DD-r²SCANH predicts that AuS2Cl (C222_1) has a strong-absorption onset (α = 10 μm⁻¹) of 2.275 eV, a reflectivity R(λ = 589 nm) of 32.77 %, an index of refraction n for 589 nm light of 3.674, a k (589 nm) of 0.110, an index of refraction n for 193 nm light of 2.198 and a k (193 nm) of 0.976.
B1WC gives AlGa4In3P8 (Pm) a strong-absorption onset (α = 10 μm⁻¹) of 3.200 eV, a reflectivity R(λ = 589 nm) of 27.69 %, an index of refraction n for 589 nm light of 3.221, a k (589 nm) of 0.040, an index of refraction n for 193 nm light of 1.996 and a k (193 nm) of 2.968.
When unstrained TiSe2 (P-3m1) is measured, the refractive index is 5.92. r²SCAN predicts that TiSe2 (Pbcn) (on the lattice of PbSe2) has a strong-absorption onset (α = 10 μm⁻¹) of 1.091 eV, a reflectivity R(λ = 589 nm) of 38.16 %, an index of refraction n for 589 nm light of 2.991, an index of refraction n for 193 nm light of 1.134 and a k (193 nm) of 0.794.
GGA-PBEsol predicts that BaPb2Te3 (P-3m1) (-0.5% biaxial strain in the (0001) plane) has a strong-absorption onset (α = 10 μm⁻¹) of 1.789 eV, a reflectivity R(λ = 589 nm) of 52.39 %, an index of refraction n for 589 nm light of 5.814, a k (589 nm) of 1.553, an index of refraction n for 193 nm light of 1.320 and a k (193 nm) of 1.315.
HSE predicts that PbSn3O8 (Pm) (-2% biaxial strain in the (001) plane) has a strong-absorption onset (α = 10 μm⁻¹) of 3.356 eV, a reflectivity R(λ = 589 nm) of 14.36 %, an index of refraction n for 589 nm light of 2.220, a k (589 nm) of 0.003, an index of refraction n for 193 nm light of 2.097 and a k (193 nm) of 0.628.
When GeO (amorphous) is measured, the refractive index is 1.78. r²SCAN+rVV10 gives GeO (P4/nmm) a strong-absorption onset (α = 10 μm⁻¹) of 2.913 eV, a reflectivity R(λ = 589 nm) of 24.70 %, an index of refraction n for 589 nm light of 2.976, a k (589 nm) of 0.000, an index of refraction n for 193 nm light of 2.264 and a k (193 nm) of 1.660.
HSE gives Ca4TeSF4 (Cmmm) (+2.4% uniaxial strain along [010]) a strong-absorption onset (α = 10 μm⁻¹) of 3.994 eV, a reflectivity R(λ = 589 nm) of 12.65 %, an index of refraction n for 589 nm light of 2.104, a k (589 nm) of 0.000, an index of refraction n for 193 nm light of 2.184 and a k (193 nm) of 1.852.
DSH gives Hf2BiKO6 (R3) a strong-absorption onset (α = 10 μm⁻¹) of 6.237 eV, a reflectivity R(λ = 589 nm) of 11.46 %, an index of refraction n for 589 nm light of 2.024, a k (589 nm) of 0.000, an index of refraction n for 193 nm light of 2.925 and a k (193 nm) of 0.445.
HSE06+D3 gives BPH5Br (Cmc2_1) a strong-absorption onset (α = 10 μm⁻¹) of 6.416 eV, a reflectivity R(λ = 589 nm) of 6.440 %, an index of refraction n for 589 nm light of 1.680, a k (589 nm) of 0.000, an index of refraction n for 193 nm light of 2.260 and a k (193 nm) of 0.149.
r²SCAN gives Au2AgK2FrP2 (C2/m) a strong-absorption onset (α = 10 μm⁻¹) of 1.897 eV, a reflectivity R(λ = 589 nm) of 31.85 %, an index of refraction n for 589 nm light of 3.450, a k (589 nm) of 0.667, an index of refraction n for 193 nm light of 1.296 and a k (193 nm) of 1.111.
GGA-PBEsol gives Ga6PAs5 (R3) a strong-absorption onset (α = 10 μm⁻¹) of 1.987 eV, a reflectivity R(λ = 589 nm) of 39.83 %, an index of refraction n for 589 nm light of 4.322, a k (589 nm) of 0.639, an index of refraction n for 193 nm light of 1.103 and a k (193 nm) of 2.644.
r²SCAN predicts that Y2VAsO8 (I-4) has a strong-absorption onset (α = 10 μm⁻¹) of 3.591 eV, a reflectivity R(λ = 589 nm) of 14.16 %, an index of refraction n for 589 nm light of 2.207, a k (589 nm) of 0.000, an index of refraction n for 193 nm light of 2.271 and a k (193 nm) of 0.700.
HSE predicts that AgP3O8 (C2/m) has a strong-absorption onset (α = 10 μm⁻¹) of 7.739 eV, a reflectivity R(λ = 589 nm) of 5.019 %, an index of refraction n for 589 nm light of 1.577, a k (589 nm) of 0.000, an index of refraction n for 193 nm light of 1.754 and a k (193 nm) of 0.039.
DSH predicts that AlLiTl2H6 (Fm-3m) has a strong-absorption onset (α = 10 μm⁻¹) of 4.088 eV, a reflectivity R(λ = 589 nm) of 19.16 %, an index of refraction n for 589 nm light of 2.557, a k (589 nm) of 0.000, an index of refraction n for 193 nm light of 2.200 and a k (193 nm) of 3.032.
evGW@r²SCAN gives MoSr3O6 (C2/m) a strong-absorption onset (α = 10 μm⁻¹) of 5.120 eV, a reflectivity R(λ = 589 nm) of 11.58 %, an index of refraction n for 589 nm light of 2.032, a k (589 nm) of 0.000, an index of refraction n for 193 nm light of 1.789 and a k (193 nm) of 1.616.
DD-r²SCANH gives CdCu2SiS4 (I-42m) a strong-absorption onset (α = 10 μm⁻¹) of 3.590 eV, a reflectivity R(λ = 589 nm) of 20.23 %, an index of refraction n for 589 nm light of 2.635, a k (589 nm) of 0.000, an index of refraction n for 193 nm light of 2.647 and a k (193 nm) of 1.605.
r²SCAN gives Ga2SeSTe (Cc) (+4.5% shear strain between [010] and [001]) a strong-absorption onset (α = 10 μm⁻¹) of 2.824 eV, a reflectivity R(λ = 589 nm) of 23.78 %, an index of refraction n for 589 nm light of 2.904, a k (589 nm) of 0.001, an index of refraction n for 193 nm light of 1.979 and a k (193 nm) of 1.975.
HSE12s gives TiBa2GeO6 (P4/mmm) a strong-absorption onset (α = 10 μm⁻¹) of 4.741 eV, a reflectivity R(λ = 589 nm) of 13.96 %, an index of refraction n for 589 nm light of 2.193, a k (589 nm) of 0.000, an index of refraction n for 193 nm light of 1.761 and a k (193 nm) of 0.762.
DD-r²SCANH predicts that SbNO2F6 (Cmmm) (at 4 GPa) has a strong-absorption onset (α = 10 μm⁻¹) of 9.949 eV, a reflectivity R(λ = 589 nm) of 3.171 %, an index of refraction n for 589 nm light of 1.433, a k (589 nm) of 0.000, an index of refraction n for 193 nm light of 1.494 and a k (193 nm) of 0.000.
rev-vdW-DF2 gives HgBrI (Cmc2_1) a strong-absorption onset (α = 10 μm⁻¹) of 2.455 eV, a reflectivity R(λ = 589 nm) of 24.08 %, an index of refraction n for 589 nm light of 2.924, a k (589 nm) of 0.089, an index of refraction n for 193 nm light of 1.608 and a k (193 nm) of 1.751.
mTASK predicts that TiZrMg2O6 (R3) has a strong-absorption onset (α = 10 μm⁻¹) of 4.983 eV, a reflectivity R(λ = 589 nm) of 10.94 %, an index of refraction n for 589 nm light of 1.988, a k (589 nm) of 0.000, an index of refraction n for 193 nm light of 2.367 and a k (193 nm) of 0.665.
HSE gives Ca2ZrPbO6 (P21/c) (on the lattice of Sr2ZrPbO6) a strong-absorption onset (α = 10 μm⁻¹) of 3.852 eV, a reflectivity R(λ = 589 nm) of 13.46 %, an index of refraction n for 589 nm light of 2.159, a k (589 nm) of 0.000, an index of refraction n for 193 nm light of 2.591 and a k (193 nm) of 0.378.
r²SCAN predicts that Ta2SrO6 (P4/mmm) (+2% biaxial strain in the (001) plane) has a strong-absorption onset (α = 10 μm⁻¹) of 3.764 eV, a reflectivity R(λ = 589 nm) of 15.32 %, an index of refraction n for 589 nm light of 2.286, a k (589 nm) of 0.000, an index of refraction n for 193 nm light of 1.733 and a k (193 nm) of 1.817.
DD-r²SCANH predicts that CdI3 (C2) (+2.4% biaxial strain in the (100) plane, other dimensions held) has a strong-absorption onset (α = 10 μm⁻¹) of 3.872 eV, a reflectivity R(λ = 589 nm) of 12.45 %, an index of refraction n for 589 nm light of 2.090, a k (589 nm) of 0.000, an index of refraction n for 193 nm light of 1.805 and a k (193 nm) of 0.855.